Computed values

Q: What does transition-state theory on r2SCAN+rVV10 give for the reaction Cl* + Hf(MeCp)2Me(OMe) → OMe* + Hf(MeCp)2MeCl (Hf(MeCp)2Me(OMe) = methoxo(methyl)bis(methylcyclopentadienyl)hafnium) on chlorinated monoclinic HfO2(-111), with 2.3 terminal Cl and 6.9 bridging Cl per nm² (1.31 nm² cell, gas at 10 Pa) (remark: this method missed its lab check on sticking probabilities; includes the strain of a crowded layer; with estimated vibrations)?
A: The log10 of the prefactor of the reaction from the adsorbed state in s⁻¹ (250 °C) is 10.7 and the log10 of the rate constant of the reaction from the adsorbed state in s⁻¹ (250 °C) is -8.2.